gas-phase ion-pair formation e⁻ + SiHMe(OEt) → SiHMe⁻ + OEt⁺ (rearranged) + e⁻; PBE0-D3(BJ)//ωB97X-D3(BJ) (remark: not checked against measurements); thermochemical threshold energy at 0 K 9.30 eV
the gas-phase dissociative ionization e⁻ + AgI → Ag⁺ + I + 2 e⁻; r²SCAN-D4//ωB97X-D3(BJ) (remark: not checked against measurements; includes a large, rough spin-orbit shift); thermochemical threshold energy at 0 K 10.22 eV